Computed values

According to DD-RSH-CAM, C₄H₁₅B₁₁Br₆Ge (No. 2) has a calculated Eg (direct) of 6.683 eV.
At the AM05 level, Y₂FeC (No. 71) (antiferromagnetic order between adjacent (110) planes) shows an electronic density of states near the Fermi level (within about 0.4 eV) of 0.872 states/eV per atom, a largest local spin magnetic moment μ_spin of 1.097 Bohr magnetons and a total energy with respect to the ferromagnetically initialised solution of -3.90 meV per Fe atom.
At the MS1 level, VInSbF₆ (No. 143) (moments aligned ↑↑↓) shows a magnetic moment per atom of 0.11 Bohr magnetons per atom.
At the DFT-PBEsol level, Ti₄TaC₅ (No. 87) (at a pressure of 10 GPa) shows an atomic volume of 9.8 Å³/atom.
At the PET-MAD-S 1.6 (machine-learned potential) level, FrK₂Ag₃Sb₂ (No. 166) shows an atomic volume of 33.8 Å³/atom.
According to HLE16, Lu2C2N4O (C2/c) has a calculated electronic band gap of 4.41 eV.
According to HSE03, Ta2MoO6 (P-31m) has an electronic density of states near the Fermi level (within about 0.2 eV) of 0.248 states/eV per atom, a spin polarization P close to the Fermi level of 69.50 % and a largest local spin magnetic moment μ_spin of 2.193 Bohr magnetons.
At the MACE-MPA-0 (machine-learned potential) level, Pb5SnZnSe7 (R3m) (remark: without LO-TO splitting) shows a highest phonon wavenumber at q = 0 (without LO–TO splitting) of 172 cm⁻¹.
At the sX-LDA level, AgCo₄MnSe₈ (No. 216) shows a magnetic moment per atom of 0.29 Bohr magnetons per atom.
At the TM level, CoTi2Si2 (C2/m) (remark: doubtful: it includes the strain energy of another functional's geometry) shows an E_form of -0.88 eV/atom.
According to PET-OMat-S (machine-learned potential), Ta₃Co₄Ge₄ (No. 71) (remark: without LO-TO splitting) has a highest phonon wavenumber at q = 0 (without LO–TO splitting) of 324 cm⁻¹.
At the DFT-r2SCAN level, HfVNi₄Si₄ (No. 65) shows a calculated electronic band gap of 0.00 eV.
At the DFT-HSE06 level, BaLa2Ir (R-3m) shows a calculated electronic band gap of 0.00 eV.
At the DFT-r2SCAN level, LaLi₃Al₂ (No. 191) (+1% [11-20] uniaxial strain, lateral dimensions fixed) shows a mean NN distance of 2.883 Å, a shortest Al nearest-neighbour distance of 2.860 Å and a maximum first-shell bond length around aluminum of 3.265 Å.
At the DFT-r2SCAN level, Fe₅Pb (No. 123) shows an electronic density of states near the Fermi level (within about 0.2 eV) of 0.765 states/eV per atom, a spin polarization P close to the Fermi level of -59.58 %, a Voigt–Reuss–Hill shear modulus of 29.59 GPa, a polycrystalline Young's modulus (Hill) of 80.50 GPa, an elastic stiffness c11 of 162.3 GPa and an elastic stiffness c12 of 103.3 GPa.
At the r²SCAN+D3(BJ) level, NbVBr₆ (No. 162) (in the NbVI₆ lattice) shows a largest local spin magnetic moment μ_spin of 2.524 Bohr magnetons.